DFT results

reaction Ti(N(CH3)2)2* → Ti(N(CH3)2)* + N(CH3)2* on N/Ti-terminated TiN(100) by harmonic transition-state theory on RPBE//rev-vdW-DF2 -> decadic logarithm of the forward rate coefficient in s⁻¹ at 200 °C -9.2, decadic logarithm of the forward rate coefficient in s⁻¹ at 300 °C -5.4, decadic logarithm of the forward rate coefficient in s⁻¹ at 400 °C -2.7, log₁₀(k_−1/s⁻¹), reverse step, per site with θ = 1 for each reacting adsorbate, T = 300 °C 6.6
monoclinic HfO4Zr (Pc), interstitial nitrogen (N(i)), polar orthorhombic phase, Hf and Zr in alternate (001) planes, charge +3, C1 symmetry, local vibrational mode: the 2nd highest of 2 by r2SCAN (remark: its lab check passed, but had no case like this; may lie within the host's longitudinal optical band) -> harmonic vibrational frequency 800 1/cm
the reaction Mo(C2H5)F3* → MoF3* + C2H5* on Mo(110) by rev-vdW-DF2 -> dTS(Mo-C), breaking bond 2.38 angstrom, magnitude of the imaginary vibrational wavenumber at the saddle point, slab kept rigid 93 1/cm, net adsorbate charge at the transition state from Bader analysis -1.16 e, ZPE correction to the forward barrier -0.04 eV
F transfer from adsorbed SiH2F2 to the Si/Ti-terminated C54-TiSi2(131) surface (unit cell with a < b < c) to give SiH2F* and F* by rev-vdW-DF2 (remark: this method missed its lab check) -> activation energy (Ea) relative to the adsorbed reactant state 0.12 eV, ETS − E(gas-phase reactant) -1.14 eV
amorphous In-Ga oxide (In:Ga = 1:5), H atom (of a hydroxyl; nearest O at 0.992 and 1.61 Å; its O has Ga at 1.97 Å (which has 6 O), In at 2.21 Å (5 O), In at 2.63 Å (5 O)) at interstitial H (charge -1; as a hydroxyl; nearest metals Ga at 2.4 Å, Ga at 2.4 Å, In at 2.5 Å, In at 2.6 Å and Ga at 3.0 Å) by LAK on r²SCAN geometries (remark: such values missed their lab check, which had only other elements; a learned potential made the glass; metals trap two of the electrons, and in HSE06 such forms are almost never as stable as charge +1) -> nuclear quadrupole coupling constant C_Q of ²H 0.202 MHz, EFG asymmetry parameter η 0.09
C2H6 adsorbed on dried amorphous SiO2, with strained, exposed Si and 1.4 free OH per nm², coverage 0.69 per nm², intact by r²SCAN+rVV10 (remark: one small patch, and a learned potential made the glass; the surface is metastable, as it has a lower form) -> Bader net charge on the adsorbed molecule or its fragments 0.01 e, vacuum energy level shift on adsorption -0.06 eV
amorphous HfO2 with 6.7 OH per nm², reaction O-H* + SiH3Me → O-SiH2Me* + H2 (SiH3Me = methylsilane), 1.19 nm² cell by r²SCAN+rVV10 (remark: one patch of a glass that a learned potential made; other bonds change too) -> Si–O bond length of the newly formed bond in the product 1.68 angstrom
InGaZnO4 (P2/m), Sc on Ga's site, with its cations ordered, in its lowest form at each charge by r2SCAN (remark: not checked against measurements) -> defect relaxation volume for q = 0 6.0 Å3, formation energy sensitivity to equibiaxial tensile strain in the (001) plane for the defect with charge 0, ∂E_form/∂ε -36 meV/%, strain coefficient of the formation energy for uniaxial stress along [100], tension positive, charge state q = 0 1 meV/%